Computed values

| Crystal | Case | Method | Remark | Result |
|---|---|---|---|---|
| amorphous In-Zn oxide (In:Zn = 1:5) | O atom (bonded to 1 In and 3 Zn at 1.97 to 2.15 Å), defect-free, quenched sample 2 | r2SCAN | such values missed their lab check; a learned potential made the glass | C_Q(¹⁷O) 2.72 MHz; quadrupole asymmetry parameter η 0.84 |
| a-InGaZnO<sub>4</sub> cooled at a rate of 270 × 10¹² K/s | O atom (bonded to 1 In and 2 Zn; to 1 In and 3 Zn without the defect; 2.11 Å from the defect) at an O vacancy (charge +2; the missing O was bonded to 1 In, 1 Ga and 2 Zn; nearest metals In at 2.2 Å, Ga at 2.4 Å, Zn at 2.4 Å, Zn at 2.5 Å and In at 3.6 Å) | r2SCAN | such values missed their lab check; a learned potential made the glass | C_Q(¹⁷O) 5.00 MHz; quadrupole asymmetry parameter η 0.46 |
| amorphous InZnO_x (In/Zn = 2/1) | O atom (bonded to 2 In and 2 Zn; 2.75 Å from the defect) at an O vacancy holding one H (charge +1; as H on metal; the missing O was bonded to 3 In and 1 Zn; nearest metals Zn at 2.2 Å, In at 2.2 Å, In at 2.3 Å, In at 2.3 Å and Zn at 3.4 Å) | HSE06 on r2SCAN geometries | such values missed their lab check; a learned potential made the glass | C_Q(¹⁷O) -3.14 MHz |
| amorphous InGaZnO_x (In/Ga/Zn molar ratio 2/1/1) | O atom (bonded to 1 In, 1 Ga and 1 Zn; 2.44 Å from the defect) at interstitial H (charge +1; as a hydroxyl; nearest metals Zn at 2.3 Å, In at 2.6 Å, In at 2.7 Å, In at 2.9 Å and In at 2.9 Å) | r2SCAN | such values missed their lab check; a learned potential made the glass | C_Q(¹⁷O) 5.10 MHz; quadrupole asymmetry parameter η 0.11 |
| amorphous InGaZnO_x (In/Ga/Zn molar ratio 3/1/2) | O atom (bonded to 3 In; 3.34 Å from the defect) at an O vacancy (charge 0; the missing O was bonded to 2 In and 1 Ga; nearest metals In at 1.7 Å, In at 1.9 Å, Ga at 2.3 Å, In at 3.3 Å and In at 3.7 Å) | HSE06 on r2SCAN geometries | such values missed their lab check; a learned potential made the glass; it may ionize in a larger cell | C_Q(¹⁷O) 4.23 MHz |
| amorphous In-Ga-Zn oxide (In:Ga:Zn = 10:1:1) | O atom (bonded to 4 In; 2.80 Å from the defect) at an O vacancy holding two H (charge +2; as one H on metal and a hydroxyl; the missing O was bonded to 2 In, 1 Ga and 1 Zn; nearest metals In at 2.1 Å, Zn at 2.2 Å, In at 2.2 Å, Ga at 2.4 Å and Ga at 3.7 Å) | r2SCAN | such values missed their lab check; a learned potential made the glass | C_Q(¹⁷O) 2.79 MHz; quadrupole asymmetry parameter η 0.53 |
| amorphous In-Ga-Zn oxide (In:Ga:Zn = 2:1:2) | O atom (bonded to 3 In; to 3 In and 1 Zn without the defect; 3.50 Å from the defect) at interstitial H (charge -1; as a hydroxyl; nearest metals Zn at 2.3 Å, Zn at 2.4 Å, In at 2.5 Å, In at 2.7 Å and In at 3.3 Å) | r2SCAN | such values missed their lab check; a learned potential made the glass; metals trap two of the electrons, and in HSE06 such forms are almost never as stable as charge +1; includes a lasting rearrangement of the glass | C_Q(¹⁷O) 4.74 MHz; quadrupole asymmetry parameter η 0.30 |
| amorphous In2O3 | O atom (bonded to 4 In; 3.11 Å from the defect) at an O vacancy (charge 0; the missing O was bonded to 3 In; nearest metals In at 1.9 Å, In at 2.4 Å, In at 3.1 Å, In at 3.7 Å and In at 3.8 Å) | HSE06 on r2SCAN geometries | such values missed their lab check; a learned potential made the glass; the structure isn't a minimum in HSE06; it may ionize in a larger cell; includes a lasting rearrangement of the glass | C_Q(¹⁷O) 2.14 MHz |